Computed values

Within r²SCAN, Al2NiSi in P63/mmc (on the lattice of Mg2NiSi) is found to have a calculated band gap Eg of 0.00 eV.
Within HSE, Ca2AuZn3 in R-3m is found to have a calculated band gap Eg of 0.00 eV.
Within mBJ, lead(II) metasilicate in No. 221 (-1.5% equibiaxial strain in (001)) is found to have a calculated band gap Eg of 2.24 eV.
Within sX-LDA, ordered Zr₀.₅Ti₀.₅PtSi in No. 115 ((001) in-plane biaxial strain of -4.5%, no out-of-plane cell relaxation) is found to have a calculated band gap Eg of 1.30 eV.
Ti3Zn2Al in Cmmm was studied in PBEsol+DMFT, where its calculated band gap Eg equals 0.00 eV.
ordered MgAgGaSe₀.₅S₂.₅ in No. 1 was studied in HSE, where its calculated band gap Eg equals 2.00 eV.
Within HSE, Cr2InB2 in Cmmm (+1.5% uniaxial strain along [010]) is found to have a calculated band gap Eg of 0.00 eV.
TeSe₂ in No. 166 (+0.5% [11̄00] uniaxial strain) was studied in r²SCANh (remark: doubtful), where its calculated band gap Eg equals 0.52 eV.
BiCuO4 in Cmmm (-0.5% biaxial strain in the (001) plane) was studied in HISS (remark: doubtful: it relaxed to a cell whose proportions differ from the given one's by over 8%), where its calculated band gap Eg equals 0.00 eV.
PbCdSn₂Se₄ in No. 12 was studied in HISS+SOC, where its calculated band gap Eg equals 0.63 eV.
Within DFT-LDA, L12 Pt₃Ag (+2.4% equibiaxial strain in (001)) is found to have a calculated band gap Eg of 0.00 eV.
Within DFT-LDA, YSc₂InN₄ in No. 111 is found to have a calculated band gap Eg of 1.56 eV.